Calculated properties

ilmenite-type ZnSiO3 [R-3] was studied in r2SCAN+rVV10 (remark: without LO-TO splitting), where its maximum zone-center phonon frequency (no LO-TO splitting) equals 799 cm⁻¹.

Within DFT-PBE, ThRuAu [P4/nmm] is found to have a mean atomic volume of 20.8 Å³ per atom.